Simulation summary

ScBi3O6 (Ia-3, cubic)
functional: HSE06 hybrid DFT
calculated E_g^dir: 3.29 eV
calculated E_gap with SO coupling: 2.95 eV

VSi23O48 (P1, triclinic)
functional: r2SCAN meta-GGA
crystal density: 1.43 g cm⁻³
ΔE vs. competing phases: 38 meV per atom
cohesive energy (E_coh): 6.42 eV per atom

SrLi2GeS4 (I-42m, tetragonal)
functional: HSE06+D3
E_form: -1.47 eV per atom

BaLa2Ta2N6 (I4/mmm)
functional: r2SCAN meta-GGA
net spin moment: 0.00 μ_B/atom

Mn2CrSbO6 (R3)
functional: r²SCAN+U+rVV10
crystal density: 5.61 g cm⁻³
ΔE vs. competing phases: -6 meV per atom

Al3Zr2C4 (P63/mmc, hexagonal)
functional: r2SCAN meta-GGA
surface energy γ of the lowest-energy face in its most stable termination: 1.52 J/m²
work function Φ for the most stable facet and termination: 4.27 eV

(110) Ga2SiSe surface (Pna21, orthorhombic)
functional: r2SCAN meta-GGA
surface formation energy: 0.60 J/m²

ZnCd2O3 (Cmc21, orthorhombic)
functional: HSE06 hybrid DFT
volume per atom: 14.7 Å³ per atom

Cu3V4O12 (Im-3)
functional: r2SCAN meta-GGA
bulk modulus K: 243 GPa

WC-type ZrTe
functional: DFT (PBEsol)
bulk modulus K: 106 GPa

GaLa3OS5 (Pnma, orthorhombic)
functional: r2SCAN meta-GGA
modulus of rigidity: 41 GPa
elastic modulus: 105 GPa

MoDy3O7 (C2221, orthorhombic)
functional: r2SCAN meta-GGA
remark: 4f moments left out; the magnetic order is undecided
net spin moment: 0.09 μ_B/atom